DFT results

With LDA, we obtain for a neutral Al-on-As antisite (site 3 of 6) in In4Al3PAs6 [R3m] (42-atom simulation cell, with respect to the elemental phases) (remark: doubtful: it includes the strain energy of another functional's geometry) a formation energy of 2.46 eV. With r2SCAN, we obtain for a (100) film of ordered W0.75Mo0.25C (~7 Å thick ({11-20} of the parent hexagonal lattice), outermost Mo replaced by Cr) a density of states within about 0.2 eV of the Fermi level of 0.342 states/eV per atom.